Computed values

- CuInZrSe2S (Pnma), (100) surface: r2SCAN+rVV10 ionization energy 4.52 eV
- NaNiVO4 (R-3), (0001) surface, slab: large: r2SCAN adsorption energy of H2O by r2SCAN -0.70 eV
- CdI2-type silicon disulfide, (0001) slab: r2SCAN+rVV10 ionization energy 6.76 eV
- orthorhombic LiAl3As2S2 (Pmc2_1, No. 26): HSE06 calculated band gap 2.62 eV
- triclinic Ag12PbMg5Ge6Se24 (P1, No. 1): HSEsol net magnetic moment 0.00 μB/atom
- monoclinic strontium indium gallium arsenide Sr3In4Ga2As6 (C2/m, No. 12): r2SCAN bulk modulus 52 GPa
- monoclinic gadolinium titanium oxide Gd15TiO24 (C2, No. 5): HSE06 calculated band gap 2.33 eV
- orthorhombic copper scandium indium oxide Cu5Sc3In2O10 (C222_1, No. 20): r2SCAN formation energy -2.07 eV/atom
- monoclinic Hf6O11S (P2_1/c, No. 14): HSE06 calculated band gap 3.28 eV
- orthorhombic samarium cobalt ruthenium boride SmCo2RuB2 (Cmmm, No. 65), (221) slab: r2SCAN work function 3.57 eV
- monoclinic TlMg15ScSi7O32 (Cm, No. 8): r2SCAN0 formation energy -2.99 eV/atom
- orthorhombic magnesium beryllium sulfide MgBeS2 (Pna2_1, No. 33), (010) slab: r2SCAN surface energy 0.56 J/m2
- rhombohedral vanadium cadmium carbide V4Cd2C3 (R-3m, No. 166), (0001) slab: r2SCAN surface energy 0.65 J/m2
- trigonal RbNa2Al3Ti6N12 (P-3m1, No. 164): HSE06 calculated band gap 2.12 eV
- monoclinic aluminum titanium oxide Al4TiO8 (C2/m, No. 12): r2SCAN calculated band gap 2.91 eV
- Chevrel-phase CeMo6Se8: r2SCAN volume 21.1 Å³/atom
- trigonal magnesium scandium hafnium telluride MgSc2HfTe6 (P-31m, No. 162): r2SCAN+rVV10 density 5.97 g/cm³, energy above competing phases 23 meV/atom, cohesive energy 4.39 eV/atom
- Se16O31 (P1): G₀W₀@r2SCAN, before the exciton calculated band gap by G0W0, before the exciton 2.54 eV
- monoclinic ordered Sr2.5Ca0.5SiO5 (P2_1, No. 4), (100) slab: r2SCAN (remark: on (100), with the saddle 0.02 eV below the gas) barrier to splitting gaseous H2 in r2SCAN 0 eV
- hexagonal lanthanum iridium boride LaIr3B2 (P6/mmm, No. 191), (11-21) slab: r2SCAN+rVV10 surface energy 2.04 J/m2
- rhombohedral magnesium thorium nitride MgThN2 (R-3m, No. 166): HSE06 calculated band gap 2.39 eV
- monoclinic hafnium nitride Hf11N15 (C2/m, No. 12): r2SCAN volume 13.4 Å³/atom
- monoclinic barium platinum oxide Ba2Pt3O8 (C2/m, No. 12): r2SCAN density 8.22 g/cm³, energy above competing phases 36 meV/atom, cohesive energy 4.82 eV/atom
- tetragonal Hf-Re-Os-Ag compound Hf12Re5Os4Ag5 (P4/m, No. 83): r2SCAN net magnetic moment 0.00 μB/atom
- inverse spinel magnesium orthostannate (Imma, No. 74): HSE06 calculated least direct gap 4.53 eV, calculated band gap with spin-orbit coupling 4.53 eV, density 4.77 g/cm³, energy above competing phases 10 meV/atom; vs experimental value: Mg2SnO4 (Fd-3m): density 4.74 g/cm³
- Ni16Be16H (I4/mmm), no spin: r2SCAN density 6.40 g/cm³, cohesive energy 4.59 eV/atom, states at Fermi level 0.337 per eV per atom
- triclinic K12Mg11AlTe12SCl11 (P1, No. 1): r2SCAN+rVV10 formation energy -1.60 eV/atom
- hexagonal tungsten nickel boride WNiB (P-62m, No. 189): r2SCAN bulk modulus 333 GPa
- orthorhombic tricobalt boride (Pnma, No. 62), (011) slab: r2SCAN work function 4.75 eV
- rhombohedral Zr6ON6 (R3m, No. 160): r2SCAN net magnetic moment 0.00 μB/atom
- orthorhombic La-Ni-Ga compound LaNiGa (Pnma, No. 62): PBEsol net magnetic moment 0.00 μB/atom
- monoclinic cadmium zinc tin nitride CdZn2Sn3N6 (C2, No. 5): r2SCAN+rVV10 density 6.73 g/cm³, energy above competing phases 43 meV/atom, cohesive energy 3.70 eV/atom